DFT results

| Formula | Case | Functional | Remark | Result |
|---|---|---|---|---|
| gaseous AsHF | name: fluorohydridoarsenic | binary-encounter-Bethe (BEB) theory on Hartree-Fock orbitals with an ωB97M-V threshold | not checked against measurements | 10 eV total electron ionisation (EI) cross-section 0.0764 Å²; 12 eV total electron ionisation (EI) cross-section 0.312 Å²; 15 eV total electron ionisation (EI) cross-section 0.901 Å²; 20 eV total electron ionisation (EI) cross-section 1.85 Å²; 30 eV total electron ionisation (EI) cross-section 3.34 Å²; 50 eV total electron ionisation (EI) cross-section 4.55 Å² |
| gaseous (CH3)2CC(O)OH | - | ωB97M-V//ωB97X-D3(BJ) | not checked against measurements | AIE (cation rearranges) 7.08 eV |
| aqueous cleavage of the Si-O bond of SiF2-O in the ring SiF2O(SiH2O)2 (a cluster model of strained SiO2) by F⁻ | associative attack at 1 molar etchant, with 3 more water molecules included explicitly | LC-ωPBE-D3(BJ)/SMD//B3LYP-D4 | this method missed its lab check; the change with temperature is unreliable | lg(k/s⁻¹) per bond from Eyring theory at 80 °C and c(etchant) = 1 mol/L 6.1 |
| amorphous oxide of In and Zn in the atomic ratio 1:1 | O atom (of a hydroxyl; neighbours In at 2.15 Å (which has 6 O), In at 2.16 Å (5 O), In at 2.64 Å (6 O); H at 0.970 Å; 0.97 Å from the defect) at interstitial H (charge +1; as a hydroxyl; nearest metals In at 2.5 Å, In at 2.6 Å, In at 2.9 Å, In at 3.2 Å and Zn at 3.2 Å), 1 eV smearing, energy calibration from the experimental ZnO peak position | r²SCAN with a full core hole | such values missed their lab check; a learned potential made the glass; includes a lasting rearrangement of the glass | O K-edge onset energy (σ = 0.25 Mb) 533.47 eV; O K-edge XAS centroid (528–548 eV) 539.07 eV; photon energy of the 1st of 2 absorption maxima at the oxygen K edge 535.6 eV; O K-edge NEXAFS peak energy (2nd peak out of 2) 541.6 eV |